First-principles data

When Hf₄Zr₃Sn (Pmm2) is calculated with PBE, the ΔHf is -0.08 eV atom⁻¹.

We ran PBE on GeTi₂VO₈ (Cmm2) and found that its ΔHf is -2.48 eV atom⁻¹.

When YGa₃O₆ (R3) is calculated with SevenNet-l3i5 (machine-learned potential), the ΔHf is -2.20 eV atom⁻¹.

When BaSnZr₂O₆ (Pmm2) is calculated with r2SCAN, the ΔHf is -3.10 eV atom⁻¹.

When WZr₃Si₂Ge₂ (Pm) is calculated with SevenNet-0 (machine-learned potential), the ΔHf is -0.62 eV atom⁻¹.

When Ni₂TlSe₂ (I4/mmm) is calculated with LDA, the ΔHf is -0.19 eV atom⁻¹.

When Mn₃Ni₃AsP₂ (P-6) is calculated with MS2 (remark: doubtful: it includes the strain energy of another functional's geometry), the ΔHf is -0.45 eV atom⁻¹.

We ran r2SCAN+SOC on HfTa₂Nb₂C₅ (P1) (P1 order) (remark: doubtful: it includes the strain energy of another functional's geometry) and found that its ΔHf is -0.81 eV atom⁻¹.

We ran SevenNet-0 (machine-learned potential) on ZnSiN2 (P-6m2) and found that its ΔHf is -0.07 eV atom⁻¹.

When Ga3Al3P4As2 (Pmm2) is calculated with PBEsol, the ΔHf is -0.44 eV atom⁻¹.

When W₂NbVS₈ (Pmm2) is calculated with rSCAN (remark: doubtful: it includes the strain energy of another functional's geometry), the ΔHf is -0.97 eV atom⁻¹.

When Cd3Zn3Ga2 (Amm2) is calculated with rev-vdW-DF2 (remark: doubtful: it includes the strain energy of another functional's geometry), the ΔHf is 0.10 eV atom⁻¹.

We ran PET-OMat-S (machine-learned potential) on InCuBr₃ (P2₁/c) and found that its ΔHf is -0.59 eV atom⁻¹.

When Y₃InN₄ (R-3m) is calculated with LDA, the ΔHf is -1.59 eV atom⁻¹.

When NbSeTe (P6₃mc) is calculated with TPSS (remark: doubtful: it includes the strain energy of another functional's geometry), the ΔHf is -0.65 eV atom⁻¹.

We ran r2SCAN on Ag₂MnN₂ (P-3m1) and found that its ΔHf is 0.20 eV atom⁻¹.